{"compound": "monoclinic (P21/c) HfO2 with Ti on 6.25% of the cation sites", "system": "clamped to the polar phase's (001) plane at 0% biaxial strain, in its own lowest orientation, one quasi-random Hf30Ti2O64 cell", "method": "r²SCAN", "remark": "not checked against measurements", "energy referenced to the polar Pca21 film [meV per formula unit]": -55.3}
{"compound": "yttrium-doped HfO2, monoclinic P21/c polymorph, 12.5% cation-site substitution, 3.12% of O sites vacant as compensation", "system": "clamped to the polar phase's (001) plane at +2% biaxial strain, in its own lowest orientation, one quasi-random Hf28Y4O62 cell", "method": "LDA", "remark": "not checked against measurements", "energy referenced to the polar Pca21 film [meV per formula unit]": -53.1}